Computed values

DFT-PBE run on Y2CoAu (space group Fm-3m) finished: volume per atom = 21.4 Å3/atom
DFT-r2SCAN run on K3Co5S9 (space group Cm) finished: density ρ = 3.70 g/cc, decomposition energy (negative if stable) = 113 meV/atom, energy of cohesion = 3.74 eV/atom
DFT-r2SCAN run on NbFe (space group Pm-3m) finished: largest local moment = 1.85 μB, μ_0M_s = 0.44 T, absolute value of the spin polarization at EF = 49 %, lowest energy among non-FM spin configurations, referenced to FM = 3 meV per magnetic atom
DFT-r2SCAN run on Li3Zn2B2O5(BO3) (space group Cm) finished: net magnetic moment μ = 0.00 μB/atom
r²SCAN+U run on Li2Ni3Al2O8 (space group P1) finished: volume per atom = 8.9 Å3/atom
DFT-r2SCAN run on Fe2Co4GaSi (space group P4/mmm) finished: formation energy from the elements = -0.35 eV/atom
DFT-PBE run on NiGeP2 (space group Immm) finished: density ρ = 5.02 g/cc, decomposition energy (negative if stable) = 118 meV/atom, energy of cohesion = 4.05 eV/atom, Fermi-level density of states = 0.35 per eV per atom
DFT-PBE run on LuGeF5 (space group P21) finished: calculated E_gap = 4.87 eV
r²SCAN+rVV10 run on TaNSe (space group R-3m) finished: density ρ = 9.18 g/cc, decomposition energy (negative if stable) = -72 meV/atom, energy of cohesion = 6.44 eV/atom
DFT-r2SCAN run on potassium metaplumbate (space group Pnma) finished: calculated smallest direct gap = 1.82 eV
DFT-r2SCAN run on Mg2Ni2In (space group P4/mbm) finished: formation energy from the elements = -0.13 eV/atom
DFT-HSE06 run on CdAl4Sb4S (space group R3m) finished: calculated smallest direct gap = 1.35 eV
DFT-r2SCAN run on Li2ZrSiO5 (space group P4/nmm) finished: formation energy from the elements = -3.01 eV/atom
DFT-r2SCAN run on Co6IrPd (space group Fm-3m) finished: net magnetic moment μ = 1.65 μB/atom
DFT-r2SCAN run on La4O4(O2)F2 (space group Cmm2) finished: density ρ = 5.89 g/cc, energy of cohesion = 6.43 eV/atom
DFT-r2SCAN run on Cs3O(CN) (space group R3c) finished: density ρ = 3.95 g/cc, decomposition energy (negative if stable) = 137 meV/atom, energy of cohesion = 3.61 eV/atom
r²SCAN+rVV10 run on YAg3Cl6 (space group R-3) finished: density ρ = 4.22 g/cc, decomposition energy (negative if stable) = 24 meV/atom, energy of cohesion = 3.63 eV/atom
r²SCAN+U run on Mo2P2O7 (space group C2/m) finished: largest local moment = 2.27 μB, μ_0M_s = 0.00 T, lowest energy among non-FM spin configurations, referenced to FM = -16 meV per magnetic atom
r²SCAN+rVV10 run on LiCu3S2 (space group C2/m) finished: formation energy from the elements = -0.50 eV/atom
DFT-r2SCAN run on ZnIr2Te2Se2 (space group I41md) finished: density ρ = 8.89 g/cc, decomposition energy (negative if stable) = 86 meV/atom, energy of cohesion = 4.01 eV/atom
DFT-r2SCAN run on barium manganese tungstate (space group R-3m) finished: volume per atom = 14.4 Å3/atom
DFT-r2SCAN run on CuVS2 (space group P63mc) finished: formation energy from the elements = -0.83 eV/atom
r²SCAN+rVV10 run on Cs2NaVTe4 (space group C2) finished: net magnetic moment μ = 0.00 μB/atom
DFT-r2SCAN run on U2ON (space group R-3m) finished: volume per atom = 14.6 Å3/atom
r²SCAN+U run on NaMnCl4 (space group Fdd2) finished: density ρ = 2.50 g/cc, decomposition energy (negative if stable) = 25 meV/atom
DFT-HSE06 run on Hf4Ta2O13 (space group P-1) finished: calculated E_gap = 5.11 eV
DFT-HSE06 run on RbSnF3 (space group R3m) finished: calculated E_gap = 4.54 eV
an optimally tuned hybrid with spin-orbit coupling run on caesium lead bromide (space group Pmmn) finished: calculated E_gap = 4.79 eV
r²SCAN+U run on Na2Mn2Cl3F3 (space group R32) finished: formation energy from the elements = -2.37 eV/atom
r²SCAN+U run on Li2FeO3 (space group C2) finished: largest local moment = 3.95 μB, μ_0M_s = 0.00 T, lowest energy among non-FM spin configurations, referenced to FM = -7 meV per magnetic atom
DFT-r2SCAN run on B20 iron monosilicide, no spin finished: formation energy from the elements = -0.27 eV/atom [lab value: FeSi (P213): formation enthalpy = -78.8 kJ/mol (298.15 K)]
evGW0 run on RbBa2Nb3O10 (space group P4/mmm) finished: calculated E_gap = 3.37 eV